Q: What does r2SCAN+rVV10 give for the band of the O-H stretch of OH bonded to Si (one mode per cell) at the reacting site before the step O-SiMe3* + SiH2Cl2 → O-SiH2Cl* + SiMe3Cl (earlier: SiMe3(NMe2) binds at O-H and loses NMe2 as HNMe2) on α-cristobalite SiO2(101) with 4.9 single silanols per nm² (1.6 nm² cell) (remark: not checked against measurements)?
A: The IR intensity per cell with the field normal to the surface is 29 km/mol.